According to r²SCAN+rVV10, GeSb2S4 in R3m (uniaxial strain ε = +0.5% along [0001]) (remark: doubtful: the gap is so narrow that the bands may be inverted) has a direction-averaged hole mass mh (harmonic mean) of 1.413 m₀.
According to r2SCAN, PbSc2TiO6 in R32 (at 6 GPa) has a lattice constant a of 5.532 Å, a c of 13.87 Å, a calculated density of 5.976 g/cm3, an average nearest-neighbor distance of 1.964 Å, a shortest O–X distance (X in the first shell) of 1.829 Å and a d_max from O to its first coordination shell of 1.994 Å.
According to PBE, V2NbMo2C5 in I4/mmm has a density of states N(E) averaged over approximately EF ± 0.2 eV of 0.528 states/eV per atom.
At the PBEsol level, W2MoCrN4 in P-3m1 (uniaxial strain ε = +0.75% along [11-20]) (remark: doubtful) shows a mean atomic volume of 10 Å³ per atom.
According to SevenNet-l3i5 (machine-learned potential), ZrRh3B2 in P6/mmm (remark: without LO-TO splitting) has an ω_max(Γ) of 575 cm⁻¹.
According to r2SCAN, zinc-blende SiGe (under biaxial strain of +1% in the (001) plane) has a strain energy Es of 2.145 meV/atom and a ⟨σ∥⟩ (tension positive) of 1.591 GPa.
At the LDA level, Al2SiO5 in Cmcm (remark: doubtful: it includes the strain energy of another functional's geometry) shows a total energy with respect to the Pnma structure of 51.21 meV/atom.
At the PBE level, Cr5CuGe3 in P63/mcm shows a calculated band gap on the k-point mesh, which may exceed the true gap (0 if below 0.1 eV) of 0.00 eV.